PBEsol gives Sb$_\text{Te}$ (site 1 of 4) in CuGa$_5$Te$_8$ (space group C2) (on 1 of 24 sublattice sites) (remark: doubtful) a substitutional energy of 0.62 eV.
PET-OMat-S (machine-learned potential) predicts that In$_\text{Sc}$ (next to 5 Sb and 1 Te) in Sc$_4$Sb$_3$Te (space group Cmmm) (on 1 of 16 sublattice sites) has a substitutional energy of 2.58 eV.
r2SCAN gives N$_\text{O}$ (next to 3 Sn) in Mn$_2$Sn$_3$O$_8$ (space group C2/m) (on 1 of 16 sublattice sites) a substitutional energy of 3.99 eV.
r2SCAN+rVV10 predicts that Sb$_\text{P}$ (site 2 of 4) in Ga$_3$Al$_4$P$_4$As$_3$ (space group R3m) (on 1 of 12 sublattice sites) (remark: doubtful: it includes the strain energy of another functional's geometry) has a substitutional energy of 0.97 eV.